Computed values

formula, symmetry, case, functional, remark, result
[Bi(C₂H₇O₇P₂)(H₂O)₇]²⁺ complex in water, -, "dodecahedral, singlet, ligand bound by 1 phosphoryl O, protonated at alcohol O and phosphoryl O ×3; ligand, in any protonation state: 1-hydroxyethane-1,1-diphosphonate", ωB97M-V/SMD//B3LYP-D4 with no outer waters, -, Wiberg bond order of the Bi–O bond to the ligand's phosphoryl group 0.35; minimum Bi–water Wiberg bond order 0.18; highest Wiberg bond index (WBI) between Bi and a coordinated water molecule 0.27
alpha-Al2O3, R-3c, "Mg on Al's site next to Mg on Al's site, charge -1, spin 1/2, about C1 symmetry, nucleus: O with 3 Al at 1.84 to 1.92 Å and 1 Mg at 2.13 Å, 2.55 Å from the atom with the most spin", HSE06, -, ¹⁷O A_iso -7.90 MHz; ¹⁷O dipolar hyperfine coupling T (A∥ = a_iso + 2T) -8.85 MHz; quadrupolar coupling constant χ of oxygen-17 3.39 MHz; asymmetry of the EFG tensor 0.11; Voronoi spin population of the atom 0.048 electrons; s contribution to the site's PAW-sphere spin magnetisation 0.001 electrons
C₂H₅ on the (110) surface of molybdenum precovered with 2.9 (CH₃)₃CN species per nm², -, 1.75 nm² cell, optB88-vdW//rev-vdW-DF2, the same calculation in rev-vdW-DF2 missed its lab check on clean surfaces; the clean surface's cell may differ in width, change in adsorption energy relative to the clean surface (positive = weaker binding) 0.27 eV
wurtzite GaN, "P6₃mc, No. 186", "Vac_N-Be_Ga, in its lowest form at each charge", HSE06, not checked against measurements, "relaxation volume of the defect with charge 0 -8.2 Å3; biaxial strain coefficient of the formation energy, (001) plane, tensile strain positive, charge state q = 0 275 meV/%; ∂E_form/∂ε for [100] uniaxial loading with free lateral relaxation, tensile strain positive, charge 0 94 meV/%"
Si2N2O, Cmc21, "Al on Si's site next to B on Si's site, charge +1, spin 3/2, about C1 symmetry", PBEsol on HSE06 geometries, -, net unpaired spin on all aluminum atoms combined 0.00 electrons; net unpaired spin on all boron atoms combined -0.01 electrons; net unpaired spin on all nitrogen atoms combined 2.61 electrons; net unpaired spin on all oxygen atoms combined 0.39 electrons; net unpaired spin on all silicon atoms combined 0.01 electrons
monoclinic HfO₂(1̄11) fluorinated to 18.3 F atoms/nm², -, "O atom (bonded to Mo) of intact adsorbed MoOCl4, coverage 0.76 per nm²", PBEsol ΔSCF on r2SCAN+rVV10 geometries, "not checked against measurements; the surface is metastable, as it has a lower form", O 1s binding energy shift relative to O bonded to Mo in gas-phase MoOCl₄ -1.18 eV
amorphous InGaZnO₄ surface model (OH coverage = 6.9 nm⁻²), -, "band of the O-H stretch of hydrogen-bonded OH bonded to Ga (one mode per cell) at the reacting site after the step O-SnMe3* + H2O → O-SnMe2(OH)* + CH4 (earlier: SnMe4 binds at O-H and loses Me as CH4), 1.2 nm² cell", r2SCAN+rVV10, "not checked against measurements; one small patch, and a learned potential made the glass; the product may have lower forms", IR intensity per cell with the field normal to the surface 45 km/mol
clean iridium (111) surface, -, "ordered monolayer of the carboxylic acid C9H18O2 (R-COOH → RCOO* + ½ H2, R = octyl), 4.49 molecules per nm², 2 per cell", r2SCAN+rVV10 on rev-vdW-DF2 geometries, not checked against measurements, WF of the uncoated surface 5.64 eV
zinc-blende GaP, -, "Ti_Ga, charge -1, spin 1, about Td symmetry, nucleus: Ti with 4 P at 2.45 Å, part of the defect and with the most spin", HSE06, -, Voronoi spin population of the atom 1.635 electrons; s contribution to the site's PAW-sphere spin magnetisation 0.014 electrons; p contribution to the site's PAW-sphere spin magnetisation 0.012 electrons; d-orbital spin population in the atom's PAW sphere 1.370 electrons
Al–N(CH₃)₂ bond cleavage in Al(N(CH₃)₂)Br₂* to AlBr₂* + N(CH₃)₂* on the Al-terminated (110) surface of D023-ZrAl₃, -, -, harmonic transition-state theory on rev-vdW-DF2, this method missed its lab check on barriers, "decadic logarithm of the forward rate coefficient in s⁻¹ at 200 °C 5.5; decadic logarithm of the forward rate coefficient in s⁻¹ at 300 °C 6.9; decadic logarithm of the forward rate coefficient in s⁻¹ at 400 °C 7.9; log10 of the reverse rate coefficient in s⁻¹ per surface site at 300 °C, for unit coverages of the reacting species 6.2; common logarithm of the reaction probability per molecule striking the surface from the gas at 300 °C 0.0"
hexagonal SiC, "P6₃mc, No. 186", "6H polytype, in shear on (0001) along [2-1-10], other stresses relaxed", r2SCAN, -, stiffness of the softest long-wavelength acoustic mode at a shear strain of 28% 35.7 GPa
S substituting for Al at the Σ3 (112)[11̄0] symmetric tilt grain boundary of L1₂ Al₃Sc, -, 1.22 solute atoms per nm², r2SCAN + Landauer transport, this method missed its lab check on pure metals' clean boundaries; may not be converged, solute-induced increase in specific grain boundary resistance 0.010 fΩ m²; Sharvin-corrected specific resistance 1.79 fΩ m²; mean reflection coefficient for electrons 50.1 %; G/A (Landauer) 0.2802 ×10¹⁵ S/m²